vanadium(III) bromide (VBr₃) [C2/m], magnetic moments reversed on every other (001) plane by HSE06+D3(BJ) -> computed VBM–CBM gap 2.25 eV
VRuPdSi₃ [Pmm2] by r²SCAN -> computed VBM–CBM gap 0.00 eV
NbFeNi [Pma2] by MACE-MPA-0 (machine-learned potential) -> formation energy per atom -0.17 eV/atom
Ag₂SiSeTe₂ [Cmc2₁], under biaxial strain of +1.6% in the (100) plane by HSE -> computed E_g^dir 1.290 eV
Ba₂CoAgN₂ [Pmmm] by HSE -> largest on-site spin moment 1.771 Bohr magnetons
monoclinic Cu₂SiS₃, at 2.5 GPa by GGA-PBEsol -> directionally averaged hole effective mass (harmonic mean) 0.539 m₀
Zr₄Au₄AlGa₃ [P-43m], uniaxially strained by +3% along [001] by PET-OMat-S (machine-learned potential) -> strain energy E_s 5.688 meV atom⁻¹, uniaxial stress (+ tensile, − compressive) 2.846 GPa
TaCo₄Si₅ [P4/mmm] by HSE -> V/N 11.2 Å^3/atom
SrCu₂GeSb₂ [P-3m1] by PET-MAD-S 1.6 (machine-learned potential) -> bulk modulus 50 GPa
NiZn2Ga [P63/mmc] by PBEsol+DMFT -> largest local d moment surviving at long times in the paramagnet 0.015 Bohr magnetons, maximum equal-time d-shell moment 0.913 Bohr magnetons, mass enhancement factor 1.078
germanium carbide (GeC) [P3m1] by GGA-PBEsol -> V/N 11.9 Å^3/atom
BeZn₂SeTe₂ [Imm2] by GGA-PBEsol -> formation energy per atom -0.45 eV/atom
K₂Ga₂As₃ [P2₁/c], uniaxially strained by +1.5% along [100] by HSE -> effective mass of electrons 0.18 m₀
Ge₄Sb₂Se₇ [R-3m] by r2SCAN+rVV10 -> V/N 24.0 Å^3/atom
UCo2Ge2 [I4/mmm] by GGA-PBEsol -> mass density 11.01 g/cm³, average nearest-neighbor distance ⟨d_NN⟩ 2.455 Å, a-axis lattice constant 3.966 Å, c-axis lattice parameter 9.614 Å, Co-site bond length averaged over the 4 nearest neighbours 2.304 Å; vs expt.: a = 4.01, c = 9.878 Å (LT, ThCr2Si2 type)
BeCd₄S₅ [I-4] by HSE -> computed VBM–CBM gap 2.61 eV